Pb5GeSe6 (C2/m) | DFT-LDA (remark: doubtful: it includes the strain energy of another functional's geometry) | heat of formation: -0.51 eV per atom
Cu2ZnGeSe3Te (Cm) | PET-MAD-S 1.6 (machine-learned potential) | heat of formation: -0.38 eV per atom
Ga8P3As4Sb (Pm) | DFT (PBEsol) | heat of formation: -0.30 eV per atom
Sc2In2N (R-3m) | optPBE-vdW | heat of formation: -0.97 eV per atom
Sn5Si3 (Cm) | PET-OMAD-S (machine-learned potential) | heat of formation: 0.12 eV per atom
GaAlB2P4 (Amm2) | MACE-MPA-0+D3(BJ) (machine-learned potential) | heat of formation: -0.22 eV per atom
SrAl2Ga2S7 (P-1) | DFT (PBEsol) | heat of formation: -1.11 eV per atom
InGa2AlSb4 (P3m1) | DFT (r2SCAN) | heat of formation: -0.21 eV per atom
BaMgZn2Al2 (P-3m1) | MS2 (remark: doubtful: it includes the strain energy of another functional's geometry) | heat of formation: -0.17 eV per atom
ScNbIn (I4mm) | DFT (PBEsol) | heat of formation: -0.05 eV per atom
W2VSi2 (P4/mbm) | DFT (r2SCAN) | heat of formation: -0.15 eV per atom
NbTi3C2 (Pm) | N12 | heat of formation: -0.64 eV per atom
ZrRuAuZn (Pmmm) | SG4 | heat of formation: -0.36 eV per atom
CdHe2SnF6 (Fm-3m) | hybrid DFT (HSE06) | heat of formation: -2.01 eV per atom
Mg2AuAs (Fm-3m) | DFT (PBEsol) | heat of formation: -0.44 eV per atom
HfScNi4Si4 (Cmmm) | DFT (PBEsol) | heat of formation: -0.85 eV per atom
Sr2Ir (Fm-3m) | PET-OMAD-S (machine-learned potential) | heat of formation: -0.02 eV per atom
CdZn4SSe4 (R3m) | PET-OMat-S (machine-learned potential) | heat of formation: -0.69 eV per atom
TiHfTaSe6 (P3m1) | optB88-vdW (remark: doubtful: it includes the strain energy of another functional's geometry) | heat of formation: -1.12 eV per atom
NaCl2F (P4/mmm) | PET-MAD-S 1.6+D3(BJ) (machine-learned potential) | heat of formation: -1.49 eV per atom
ZnAl2Te4 (P4/nbm) | MS2 (remark: doubtful: it includes the strain energy of another functional's geometry) | heat of formation: -0.17 eV per atom
Sr5Se4Te (I4/m) | hybrid DFT (HSE06) | heat of formation: -2.19 eV per atom
Ni3In2Sn (P6/mmm) | DFT (PBEsol) | heat of formation: -0.25 eV per atom
AgIn2Sn (P4mm) | hybrid DFT (HSE06) | heat of formation: 0.04 eV per atom